First-principles data

HSEsol run on WRuCuNi (Pmmm) finished: Debye temperature ΘD from the average sound velocity = 384.7 K
PBEsol run on Ta6W5Al intermetallic (Immm, no. 71) finished: Debye temperature ΘD from the average sound velocity = 313.4 K
PET-OMAD-S (machine-learned potential) run on TlIn3Cu2Cl4Br4 (Amm2, no. 38) finished: Debye temperature ΘD from the average sound velocity = 162.4 K
SevenNet-0 (machine-learned potential) run on cesium sodium cadmium oxide (CsNaCdO2) (C2/c, no. 15) finished: Debye temperature ΘD from the average sound velocity = 195.7 K
PET-OMAD-S (machine-learned potential) run on cesium rubidium niobium iodide (CsRbNbI6) (F-43m, no. 216) finished: Debye temperature ΘD from the average sound velocity = 114.8 K
PBEsol run on Zr3Ni intermetallic (Cmcm, no. 63) finished: Debye temperature ΘD from the average sound velocity = 278.4 K
PBEsol run on AgSn2Bi intermetallic (Cmcm, no. 63) finished: Debye temperature ΘD from the average sound velocity = 126.0 K
PET-OMat-S (machine-learned potential) run on Mn2PtNi6 intermetallic (C2/m, no. 12) finished: Debye temperature ΘD from the average sound velocity = 440.9 K